At the DFT (LDA) level, Hf5Nb3 intermetallic (space group Pm) (at 10 GPa) shows a lattice parameter a of 5.302 Å, a b-axis length of 2.833 Å, a lattice constant c of 9.689 Å, a density ρ of 13.36 g/cc, a ⟨dNN⟩ of 2.739 Å and a minimum distance from Hf to its nearest neighbors of 2.704 Å.
According to PBE+U, CsCoAs3O9 (space group P1) has a lattice parameter a of 7.145 Å, a b-axis length of 7.152 Å and a lattice constant c of 10.43 Å.